DFT results

Al4 Ga1 In1 N12 Sc6 (Cm, monoclinic) by DFT-PBEsol (remark: doubtful: it relaxed to a cell whose proportions differ from the given one's by over 8%) -> mean electron effective mass 1.16 m_e
ordered Sn0.5Ge0.5SSe (P21/m, monoclinic), two-dimensional (2D) nanosheet, number of layers: 2 by EV93 (remark: doubtful) -> mean electron effective mass 0.35 m_e
Al2 In1 P2 Sb1 (I-4m2, tetragonal) by DFT (r2SCAN) -> mean electron effective mass 0.38 m_e
Ba1 Bi1 Cl6 Li1 (P312, trigonal) by DFT (r2SCAN) -> mean electron effective mass 0.85 m_e